| compound | space group | system | functional | remark | result | experiment |
|---|---|---|---|---|---|---|
| Pb2MgSnTe4 (lead magnesium tin telluride) | No. 10 | - | r2SCAN0 | - | theoretical Eg^dir 1.442 eV | - |
| Mg2CdZnO4 (magnesium cadmium zinc oxide) | No. 99 | -1.5% biaxial strain in the (001) plane | DFT-HSE06 | - | theoretical Eg^dir 3.357 eV | - |
| Rb2I2BrCl | No. 8 | - | DFT-PBEsol | - | theoretical Eg^dir 2.048 eV | - |
| Ga5PAs3Sb | No. 44 | - | DFT-HSE06 | - | theoretical Eg^dir 1.053 eV | - |
| ordered Ga0.8Al0.2Sb | No. 44 | - | DFT-HSE06 | - | theoretical Eg^dir 0.994 eV; hole effective mass mh* harmonically averaged over directions 0.107 m_0 | Ga0.8Al0.2Sb (alloy, F-43m): band gap 0.94 eV (300 K, cast ingot, p-type 8.6e17 to 2.8e18 cm-3, optical) |
| Ca2CdRbCsO4 | No. 8 | - | DFT-HSE06 | - | theoretical Eg^dir 2.915 eV | - |
| In3GaTeS3 | Pm | - | r2SCAN+D3(BJ) | - | theoretical Eg^dir 1.602 eV | - |
| As4O7 | No. 2 | - | rVV10 | - | theoretical Eg^dir 2.074 eV | - |
| GaIn3Se3S | No. 8 | at 6 GPa | PBEsol+D3(BJ) | - | theoretical Eg^dir 0.812 eV | - |
| TiO2(B) | C2/m | -0.5% uniaxial strain along [010] | SCAN0 | - | theoretical Eg^dir 5.694 eV | unstrained TiO2 (anatase, I41/amd): smallest direct gap 3.5 eV |
| In2Al2P3Sb | Pmm2 | on the lattice of In2Al2P3As | DFT-HSE06 | - | theoretical Eg^dir 1.138 eV | - |
| Ga3AlP2As2 | Fmm2 | +3.6% shear strain between [010] and [001] | DFT-HSE06 | - | theoretical Eg^dir 1.982 eV | - |
| RbYIn2Br6 (rubidium yttrium indium bromide) | No. 146 | on the lattice of RbYIn2Cl6 | TM | - | theoretical Eg^dir 2.618 eV | - |
| CaC2N2Se2 | No. 15 | +3.6% uniaxial strain along [010], other dimensions held | r2SCAN0 | - | theoretical Eg^dir 5.138 eV | - |
| Pb6S3Se2Te | No. 12 | - | SCAN | - | theoretical Eg^dir 0.647 eV | - |
| HfZrPtSe6 | P3m1 | +3.38% shear strain between [11-20] and [1-100] | TPSS | doubtful: the gap is so narrow that the bands may be crossed or inverted | theoretical Eg^dir 0.783 eV | - |